DFT results

titanium diboride (TiB$_{2}$) in P6/mmm, vacancy-assisted Ta migration, on Ti's site, paired with a vacancy of Ti, rich limits set by the pure elements or spontaneous vacancies, ignoring other compounds by PBEsol on r2SCAN geometries (remark: the same calculation in r2SCAN missed its lab check; may not be converged with the cell's size; diffusion in real samples may be far faster) -> activation energy of diffusion with equilibrium vacancies, Ti-rich 13.09 eV, activation energy of diffusion with equilibrium vacancies, B-rich 9.70 eV
amorphous La2Hf2O7, reaction Hf-O + HF → Hf-F + H-O of one molecule with one Hf-O bond, at one 2.3 Å bond picked as typical, with the attacked Hf bonded to 7 O, and the leaving O to 3 Hf and 2 La at angles of 80°, 93°, 99° and 159° to the bond by r2SCAN on r2SCAN+rVV10 geometries (remark: the same calculation in r2SCAN+rVV10 missed its lab check on reaction energies; a learned potential made the glass; other bonds change too; the search is unsure in glasses with a metal; the molecule falls apart with no barrier; the attacked bond doesn't fully break) -> ΔE$_{rxn}$ (vs. free molecule + empty glass, negative = favourable) -0.01 eV
HfZrO4 in Pc, S on O's site, polar orthorhombic phase, Hf and Zr in alternate (001) planes, charge 0, at a 3-fold site of O, C1 symmetry by HSE06 at r2SCAN's lattice -> ⟨d(S–Hf)⟩ over 2 Hf neighbors of the defect S 2.375 Å
one additional S atom incorporated in an amorphous Ti$_{35}$Al$_{15}$N$_{50}$ matrix, mean over cells, without zero-point energy by DFT-r2SCAN (remark: not checked against measurements; a site's energy may be too low, if the glass itself settled; the glass itself settled at a saddle, which makes this unsure; a most stable site has a host atom moved to another place, and a lower one may have been missed; an unconverged hop may be higher; the glass itself settled at a site, which makes this unsure; one hop may have a higher saddle; for H in metallic glasses such barriers are mostly above the measured ones; a learned potential made the glass) -> activation energy of the diffusion coefficient 4.60 eV
a-InGaZnO (In:Ga:Zn = 2:1:3), In atom (bonded to 6 O; to 5 O without the defect; 3.48 Å from the defect) at interstitial H (charge -1; as H on metal; nearest metals Zn at 1.7 Å, Zn at 1.7 Å, Zn at 2.6 Å, Zn at 2.7 Å and Zn at 3.0 Å) by DFT-r2SCAN (remark: such values missed their lab check, which had only other elements; a learned potential made the glass; usually not the lowest form at this charge; includes a lasting rearrangement of the glass; the sign means little, as η is near 1) -> ¹¹⁵In NMR quadrupolar coupling parameter C_Q 172 MHz, η (EFG) 0.97
luzonite AlGa$_{3}$As$_{4}$ in P-43m, point defect O$_{i}$, an ordered alloy by DD-RSH-CAM -> r$_{min}$(O–Al), charge state q = 0 1.68 Å, r$_{min}$(O–Al), charge state q = -2 1.83 Å
the gas-phase ligand exchange WH3(O)Cl + BH3 → WH4(O) + BH2Cl by collision-limit rate theory on ωB97M-V//ωB97X-D3(BJ) (remark: not checked against measurements; no saddle was found, and the real rate may be far lower; the pair may be trapped as a complex) -> upper bound on log₁₀(k$_{∞}$/k$_{coll}$) at 100 °C -12.3, upper bound on log₁₀(k$_{∞}$/k$_{coll}$) at 200 °C -9.6, upper bound on log₁₀(k$_{∞}$/k$_{coll}$) at 300 °C -7.8, upper bound on log₁₀(k$_{∞}$/k$_{coll}$) at 400 °C -6.6
cubic Sc2O3 in Ia-3, vacancy of Sc, on the Sc site with 6 O neighbours at a mean 2.12 Å, net spin 0 μB at charge -1 and 1 μB at charge -2, in a metastable form at charge -2 by HISS + one-dimensional multiphonon theory with HSE06 coupling (remark: one charge is never the lowest (negative U); a lower electronic state was found; the carrier changes its orbital on the way; one vibration describes it poorly; other routes probably dominate; such values missed their lab check badly, and real capture can be far faster) -> direct multiphonon hole capture cross-section at 300 K, charge state -2 8e-21 cm²
Ru(Me-amd)2(CO) adsorbed on Al/Ru-terminated RuAl(110), Me-amd: N,N'-dimethylacetamidinate by RPBE//rev-vdW-DF2 (remark: the same calculation in rev-vdW-DF2 missed its lab check) -> energy of formation from Ru(s), CH$_{4}$(g), NH$_{3}$(g), H$_{2}$O(g) and H$_{2}$(g) 12.96 eV
amorphous InZnO_x (In/Zn = 1/5), O atom (bonded to 1 In and 3 Zn; 3.53 Å from the defect) at an O vacancy (charge 0; the missing O was bonded to 1 In and 3 Zn; nearest metals Zn at 1.6 Å, Zn at 2.1 Å, Zn at 2.3 Å, In at 2.6 Å and Zn at 3.3 Å) by DFT-r2SCAN (remark: such values missed their lab check; a learned potential made the glass) -> ¹⁷O quadrupole coupling constant (C_Q) -2.03 MHz, η (EFG) 0.41
alpha-Al2O3 in R-3c, Re on Al's site, net spin 2 μB at charge 0 and 1 μB at charge -1 by DFT-r2SCAN (remark: a lower electronic state was found; such energies were too low in their lab check) -> photon energy of vertical emission on electron capture at charge 0, if radiative 0.72 eV, Franck-Condon photoionization energy for electron release from charge -1 3.00 eV, vertical photoluminescence energy for hole capture at charge -1 4.15 eV, vertical photoionization energy for hole emission from charge state 0 6.43 eV
bare, unpassivated (10-10) AlN, surface Al atom (bonded to 3 N, and to N of the adsorbate; level with the adsorbate-free surface's top heavy atom) beside intact adsorbed Hf(NEtMe)4, coverage 0.59 per nm² by HSE06 ΔSCF on r2SCAN+rVV10 geometries (remark: its lab check passed, but had no case like this; partly dissociated, with a bond stretched by over 18%; at best metastable, as a reacted form is lower) -> Al 2p3/2 binding energy shift relative to the substrate peak 0.53 eV
N(CH$_{3}$)$_{2}$-precovered (3.9 nm⁻²), Si-terminated TaSi$_{2}$(10-12) with adsorbed SiH$_{3}$SiH$_{2}$SiH$_{2}$, 1.53 nm² cell by r2SCAN+rVV10//rev-vdW-DF2 (remark: the same calculation in rev-vdW-DF2 missed its lab check on clean surfaces; the surface itself rearranges; the layer rearranges into a higher form than its reference, and a lower one may exist; an adsorbed state may be short-lived) -> ΔE$_{form}$ (ref. SiH$_{4}$(g) and H$_{2}$(g)) -0.43 eV, adsorption energy difference from the bare surface (positive if weaker) 1.31 eV
zinc-blende cadmium telluride, point defect Al$_{i}$ by DD-RSH-CAM (remark: a lower state may be missing; spin-orbit coupling matters here, and is left out; a charge may not be stable; the guest may have taken a host atom's site; this method missed its lab check) -> triple donor level (3+/2+) above E$_{v}$ 1.03 eV, triple donor level (3+/2+) below E$_{c}$ 0.93 eV, double donor level (2+/1+) above E$_{v}$ 1.13 eV, double donor level (2+/1+) below E$_{c}$ 0.84 eV
zinc-blende GaAs in F-43m, Ga on As's site next to Te on As's site, charge 0, spin 1/2, about Cs symmetry, nucleus: As with 4 Ga at 2.45 to 2.46 Å, 4.1 Å from the atom with the most spin, mean of 2 alike by r2SCAN on HSE06 geometries (remark: the isotropic part lacks core polarization; in a test radical the isotropic part was over 25% off the all-electron value) -> ⁷⁵As isotropic hfcc 30.4 MHz, axial hyperfine interaction parameter b for ⁷⁵As (where A∥ = a + 2b) 14.2 MHz
a-InGaZnO (In:Ga:Zn = 2:3:1), Ga atom (bonded to 4 O; 3.40 Å from the defect) (the higher in coupling of 2 such) at an O vacancy holding one H (charge -1; as H on metal; the missing O was bonded to 2 In, 1 Ga and 1 Zn; nearest metals In at 2.1 Å, Zn at 2.1 Å, Ga at 2.3 Å, In at 2.9 Å and Ga at 3.4 Å) by DFT-r2SCAN (remark: such values missed their lab check; a learned potential made the glass; it may ionize in a larger cell; metals trap two of the electrons, and in HSE06 such forms are almost never as stable as charge +1) -> ⁷¹Ga QCC (C_Q) 11.3 MHz, η (EFG) 0.86